{"formula": "NiC4N2H8O4", "sg": "#12", "xc": "DFT-PBEsol", "magnetic moment per atom [Bohr magnetons per atom]": 0.11}
{"formula": "InCuHfSe3", "sg": "#63", "case": "neutral copper on the hafnium site (Cu_Hf), 36-atom supercell", "xc": "r2SCAN+rVV10", "remark": "doubtful: the moment doesn't fit the electron count, so bands are partly filled on this k-mesh", "total magnetic moment per cell [μ_B]": 0.628, "largest atomic spin magnetic moment [μ_B]": 0.152}
{"formula": "anatase titanium(IV) oxide", "sg": "#141", "case": "oxygen-site phosphorus (P_O), 1/20 substitution", "xc": "DFT-r2SCAN", "substitution energy [eV]": 7.36}
{"formula": "Sc4Co2Cu", "sg": "R-3m", "case": "(10-11) surface, 11.2 Å film", "xc": "DFT-r2SCAN", "mean nearest-neighbour distance [Å]": 2.553, "film thickness measured between the outermost atomic centers [Å]": 10.31, "separation of the closest pair of atoms [Å]": 2.401}
{"formula": "stannite AZTS", "case": "silver-site mercury (Hg_Ag), 1/8 substitution", "xc": "PET-OMat-S+D3(BJ) (machine-learned potential)", "substitution energy [eV]": 0.39}
{"formula": "La2Pd3AuP4", "sg": "#115", "xc": "vdW-DF3-opt2", "density of states within about 0.4 eV of the Fermi energy [states/eV per atom]": 0.342}
{"formula": "NaScIn2Cl6", "sg": "#146", "case": "neutral indium interstitial (In_i), 30-atom supercell", "xc": "AM05", "remark": "doubtful: the moment doesn't fit the electron count, so bands are partly filled on this k-mesh", "total magnetic moment per cell [μ_B]": 0.701, "largest atomic spin magnetic moment [μ_B]": 0.083}
{"formula": "Al8C2S3O5", "sg": "#1", "xc": "DFT-r2SCAN", "conduction-band effective mass [m_e]": 0.40}
{"formula": "ScIrAu2", "sg": "#123", "case": "neutral iridium on the gold site (Ir_Au), 32-atom supercell", "xc": "DFT-HSE06", "density of states within about 0.4 eV of the Fermi energy [states/eV per atom]": 0.206}
{"formula": "Sc2Co3Al", "sg": "#194", "xc": "DFT-r2SCAN", "lowest zone-center optical phonon frequency (negative if imaginary) [1/cm]": 103.5}
{"formula": "Ru6Pt", "sg": "#12", "case": "neutral carbon interstitial (C_i), 35-atom supercell", "xc": "r2SCAN+SOC", "density of states within about 0.4 eV of the Fermi energy [states/eV per atom]": 0.931}
{"formula": "Cd6SSe5", "sg": "#65", "case": "neutral cadmium vacancy (V_Cd) (site 2 of 4), 24-atom supercell", "xc": "DFT-HSE06", "density of states within about 0.4 eV of the Fermi energy [states/eV per atom]": 0.469}